Computed values

Formula, Theory, Remark, Result
I4/mmm MoSi2(110) on F-43m BeTe(110), r²SCAN+rVV10, this method failed a lab check: work of separation, work of separation per unit area 0.924 J/m^2
"Cmcm LaRh(010)/I-42d CdSnAs2(100), fit 2", r²SCAN+rVV10, this method failed a lab check: work of separation, work of separation per unit area 1.70 J/m^2
P-3m1 MgAl2C2(10-11)/F-43m CdTe(100), r²SCAN+rVV10, -, work of separation per unit area 0.795 J/m^2; shortest distance across the interface 2.31 Å; dipole potential step across the interface -0.982 eV
F-43m CdS(100) on I-4 ZnIn2Se4(100), r²SCAN+rVV10, -, work of separation per unit area 1.61 J/m^2; shortest distance across the interface 2.40 Å; dipole potential step across the interface 0.540 eV
Fm-3m TiN(100) on P63/mmc Hf2S(0001), r²SCAN+rVV10, -, work of separation per unit area 3.12 J/m^2; shortest distance across the interface 2.22 Å; CPD -1.69 eV
R-3m PtCoO2(01-12)/Pm-3m Ti3InN(100), r²SCAN+rVV10, -, work of separation per unit area 3.62 J/m^2; shortest distance across the interface 2.10 Å; CPD 1.49 eV
P-31m Li2ZrF6(10-10) on P212121 GeF2(101), r²SCAN+rVV10, -, work of separation per unit area 0.354 J/m^2; shortest distance across the interface 1.95 Å; dipole potential step across the interface 0.0724 eV
P6_3/mmc BN(0001)/R-3m Bi2Te2S(0001), r²SCAN+rVV10, -, work of separation per unit area 0.286 J/m^2; shortest distance across the interface 3.66 Å; dipole potential step across the interface -0.227 eV
Fm-3m Rb2TeCl6(111)/Fm-3m Cs2PtCl6(111), r²SCAN+rVV10, -, work of separation per unit area 0.340 J/m^2; shortest distance across the interface 3.50 Å; dipole potential step across the interface 0.228 eV
"I4/mmm Ca4Sb2O(001)/Pm-3m CsPbF3(100), fit 3", r²SCAN+rVV10, -, work of separation per unit area 0.712 J/m^2; shortest distance across the interface 2.18 Å; dipole potential step across the interface 0.643 eV
F-43m GaN(100)/Pmc2_1 ScAlN2(010) [wurtzite (10-10)], r²SCAN+rVV10, -, work of separation per unit area 3.05 J/m^2; shortest distance across the interface 1.78 Å; dipole potential step across the interface 2.01 eV
P6_3mc AlN(11-20)/Cm AlGa3N4(010) [wurtzite (11-20)], r²SCAN+rVV10, -, work of separation per unit area 4.84 J/m^2; shortest distance across the interface 1.88 Å; dipole potential step across the interface -0.324 eV
Pt(111) on SrMoO4(112) (scheelite structure), r²SCAN+rVV10, this method failed a lab check: a work of adhesion's change between two substrates, interface separation energy 0.700 J/m^2; W_adh (upper limit 2 × metal surface energy) 0.704 J/m^2; contact angle 132 degrees
bilayer ZrNbS4, r²SCAN+rVV10, this method failed a lab check: work of separation, separation energy per unit area 0.322 J/m^2
P6_3/mmc Ti3AlC2(0001)/Pna2_1 MgSiN2(010), r²SCAN+rVV10, this method failed a lab check: work of separation, work of separation per unit area 3.16 J/m^2
Fm-3m KCl(100) on R-3m KLaO2(0001), r²SCAN+rVV10, -, work of separation per unit area 0.263 J/m^2; shortest distance across the interface 2.66 Å; dipole potential step across the interface 1.52 eV